Computed values

1. organosilicate glass (SiCOH) with two methyl groups to three Si (modelled as Si27C18O45H54), reaction Si-CH3 + HBr → Si-Br + CH4 of one molecule with one Si-CH3 bond, at one 1.84 Å bond picked as typical, with the attacked Si bonded to 3 O and 1 C, and the leaving C to 3 H and 1 Si at angles of 110°, 112° and 112° to the bond, with the molecule beside it, before it reacts: r²SCAN+rVV10 (remark: the glass is a bond-switching model) distance from the attacked Si to the leaving C 1.84 Å, distance from the attacked Si to the molecule's Br 6.22 Å, distance from the molecule's Br to the transferred H 1.44 Å, distance from the leaving C to the transferred H 5.52 Å